{"compound": "triclinic Cs4Mo2O7(O2)", "space_group": "P1", "method": "r2SCAN+U", "enthalpy of formation [eV per atom]": -2.02}
{"compound": "tetragonal Ba2MoO4", "space_group": "I4/mmm", "method": "r2SCAN+U", "enthalpy of formation [eV per atom]": -2.74}
{"compound": "cubic SrI2", "space_group": "Fm-3m", "method": "r2SCAN+rVV10", "enthalpy of formation [eV per atom]": -1.89, "lab value": "SrI2 (SrI2 type): formation enthalpy -561 kJ/mol"}
{"compound": "triclinic MnCl2", "space_group": "P-1", "method": "r2SCAN+U+rVV10", "enthalpy of formation [eV per atom]": -1.63, "lab value": "MnCl2 (R-3m): formation enthalpy -481.3 kJ/mol (298 K)"}
{"compound": "hexagonal TiRuP", "space_group": "P-62m", "method": "DFT (PBE)", "enthalpy of formation [eV per atom]": -1.03}
{"compound": "Ba2AlMoO6", "space_group": "Fm-3m", "method": "r2SCAN meta-GGA", "enthalpy of formation [eV per atom]": -2.89}
{"compound": "orthorhombic LiMnRhO4", "space_group": "Imma", "method": "r2SCAN meta-GGA", "enthalpy of formation [eV per atom]": -1.76}
{"compound": "rhombohedral MnF3", "space_group": "R-3", "method": "r2SCAN+U", "enthalpy of formation [eV per atom]": -2.76, "lab value": "MnF3 (C2/c): formation enthalpy -1071.1 kJ/mol (298 K)"}
{"compound": "orthorhombic Sr2Co2O5", "space_group": "Pmc21", "method": "r2SCAN+U", "enthalpy of formation [eV per atom]": -2.11}
{"compound": "AgUF6", "space_group": "R-3", "method": "r2SCAN+U", "enthalpy of formation [eV per atom]": -3.12}
{"compound": "Ni3SnBiS2", "space_group": "R-3m", "method": "r2SCAN meta-GGA", "enthalpy of formation [eV per atom]": -0.32}
{"compound": "tetragonal KCu3S3", "space_group": "P4/nmm", "method": "r2SCAN meta-GGA", "enthalpy of formation [eV per atom]": -0.53}
{"compound": "Ba3CoFe2O9", "space_group": "R-3m", "method": "r2SCAN meta-GGA", "enthalpy of formation [eV per atom]": -2.18}
{"compound": "La2AuIn", "space_group": "P4/mmm", "method": "r2SCAN meta-GGA", "enthalpy of formation [eV per atom]": -0.73}
{"compound": "rhombohedral Nb2Co4InGa", "space_group": "R-3m", "method": "r2SCAN meta-GGA", "enthalpy of formation [eV per atom]": -0.23}
{"compound": "Rb2AuBr", "space_group": "P4/mmm", "method": "r2SCAN meta-GGA", "enthalpy of formation [eV per atom]": -1.13}
{"compound": "trigonal CsSnIO6", "space_group": "P312", "method": "r2SCAN meta-GGA", "enthalpy of formation [eV per atom]": -1.15}
{"compound": "trigonal Lu2GaAlO6", "space_group": "P31m", "method": "HSE06 hybrid DFT", "enthalpy of formation [eV per atom]": -3.10}
{"compound": "rhombohedral Pb2MnTeO6", "space_group": "R3", "method": "r2SCAN+U", "enthalpy of formation [eV per atom]": -1.50}
{"compound": "tetragonal BaNi2Ge2", "space_group": "I4/mmm", "method": "r2SCAN+rVV10", "enthalpy of formation [eV per atom]": -0.50}
{"compound": "Co2TaSn", "space_group": "I4/mmm", "method": "DFT (PBE)", "enthalpy of formation [eV per atom]": -0.13}
{"compound": "monoclinic KBaNb2Se6", "space_group": "Cm", "method": "r2SCAN+rVV10", "enthalpy of formation [eV per atom]": -1.34}
{"compound": "orthorhombic SrCa2BiN", "space_group": "Pmma", "method": "r2SCAN meta-GGA", "enthalpy of formation [eV per atom]": -1.16}
{"compound": "rhombohedral AuNbI6", "space_group": "R-3", "method": "r2SCAN meta-GGA", "enthalpy of formation [eV per atom]": -0.34}
{"compound": "tetragonal NaNbF6", "space_group": "P42nm", "method": "DFT (PBE)", "enthalpy of formation [eV per atom]": -3.12}
{"compound": "Pb2ZnF6", "space_group": "I4/mmm", "method": "HSE06 hybrid DFT", "enthalpy of formation [eV per atom]": -2.39}
{"compound": "rhombohedral CuCrS2", "space_group": "R3m", "method": "DFT (PBE)", "enthalpy of formation [eV per atom]": -0.53}
{"compound": "monoclinic MgSiTe3", "space_group": "C2/m", "method": "r2SCAN+rVV10", "enthalpy of formation [eV per atom]": -0.40}
{"compound": "VFeB8", "space_group": "P2/m", "method": "DFT (PBE)", "enthalpy of formation [eV per atom]": -0.27}
{"compound": "(AsCl3)(AsOCl3)", "space_group": "P-1", "method": "r2SCAN+rVV10", "enthalpy of formation [eV per atom]": -0.86}
{"compound": "delafossite CuNbN2", "method": "HSE06 hybrid DFT", "enthalpy of formation [eV per atom]": -0.50}
{"compound": "orthorhombic Zr3Cu4Ge4", "space_group": "Immm", "method": "r2SCAN meta-GGA", "enthalpy of formation [eV per atom]": -0.52}